Simulation summary

TaAs (I41md); GGA-PBE (remark: doubtful: it includes the strain energy of another functional's geometry); formation energy per atom: -0.52 eV/atom
Cu<sub>4</sub>NbTi (#38); WC (remark: doubtful: it includes the strain energy of another functional's geometry); formation energy per atom: 0.03 eV/atom
Cd2SSe (Pmn21); PET-OMAD-S (machine-learned potential); formation energy per atom: -0.60 eV/atom
ordered Ga<sub>0.25</sub>Al<sub>0.75</sub>Sb<sub>0.25</sub>As<sub>0.75</sub> (#6); r2SCAN meta-GGA; formation energy per atom: -0.46 eV/atom
ZnLiPTe<sub>3</sub>Se (#1); GGA-PBEsol; formation energy per atom: -0.26 eV/atom
WAl5 (P6322); GGA-PBE (remark: doubtful: it includes the strain energy of another functional's geometry); formation energy per atom: -0.15 eV/atom
TaWS4 (Pmma), sheet, 1 layer; PBE+D3(BJ); formation energy per atom: -0.94 eV/atom
Sn<sub>2</sub>GeSe<sub>6</sub> (#148); PBE+D3(BJ); formation energy per atom: -0.30 eV/atom
L10 ZnNi (#123); SevenNet-l3i5 (machine-learned potential); formation energy per atom: -0.26 eV/atom
2H-tungsten(IV) sulfide (#194), 2D form, number of layers: 1; r2SCAN+rVV10 (remark: doubtful: it includes the strain energy of another functional's geometry); formation energy per atom: -0.90 eV/atom
FeZr<sub>2</sub> (#140); GGA-PBEsol; formation energy per atom: -0.19 eV/atom
In<sub>4</sub>AuIr (#166); PET-MAD-S 1.6 (machine-learned potential); formation energy per atom: -0.32 eV/atom
VTiTe<sub>4</sub> (#10); r2SCAN+D3(BJ); formation energy per atom: -0.63 eV/atom
AlInGa2As4 (Pm); GGA-PBEsol; formation energy per atom: -0.29 eV/atom
AlInScY<sub>2</sub>N<sub>5</sub> (#44); SevenNet-l3i5 (machine-learned potential); formation energy per atom: -1.13 eV/atom
Nb<sub>2</sub>LuYO<sub>8</sub> (#1); MACE-MPA-0 (machine-learned potential); formation energy per atom: -3.20 eV/atom